First-principles data

formula	space group	method	G [GPa]	Young's modulus of elasticity [GPa]	transverse contraction ratio	ρ_calc [g/cc]	modulus of hydrostatic compression [GPa]	universal anisotropy index A^U
hexagonal Zr₃Rh₂AuZn₃	P-62m	r²SCAN	48.3	131	0.35	9.37	145	0.78
orthorhombic Ta₃Rh₅	Cmmm	r²SCAN	96.6	258	0.33	14.4	259	0.49